First-principles data

[r2SCAN+rVV10] Mg3WP4 (P-3): magnetization M = 0.00 μB per atom
[r2SCAN+rVV10] Zr2N2Te (P-3m1): crystallographic density Dx = 6.75 g cm⁻³, decomposition energy (negative if stable) = 6 meV atom⁻¹, atomization energy per atom = 6.51 eV atom⁻¹, N(EF) = 0.11 per eV per atom
[r2SCAN] TaVO4F2 (P1): bulk modulus B = 21 GPa
[r2SCAN] MgSe (Fm-3m): r2SCAN high-frequency relative permittivity = 3.86 [measured: MgSe (rock-salt, Fm-3m): electronic permittivity 5.95]